First-principles data

## CsBiHg2S4 (I222)
r2SCAN shifted to the HSE06 gap+SOC results
refractive index at 589 nm (along a): 3.49
refractive index at 589 nm (along b): 3.01
refractive index at 589 nm (along c): 2.80

## triclinic C20H6F8N6O6 (P-1, no. 2)
r2SCAN+rVV10 shifted to the HSE06 gap results
refractive index at 589 nm (at 38° from b): 1.58
refractive index at 589 nm (at 15° from a): 1.72
refractive index at 589 nm (at 43° from c): 1.90

## C32H24N2O14Rh2 (P-1)
r2SCAN+rVV10 shifted to the HSE06 gap results
refractive index at 589 nm (at 31° from c): 1.75
refractive index at 589 nm (at 36° from b): 1.77
refractive index at 589 nm (at 5° from a): 2.11

## Na3Bi2ScSe6 (C2/m)
r2SCAN shifted to the HSE06 gap+SOC results
refractive index at 589 nm (perpendicular to the ab plane): 3.44
refractive index at 589 nm (along a): 4.90
refractive index at 589 nm (along b): 5.02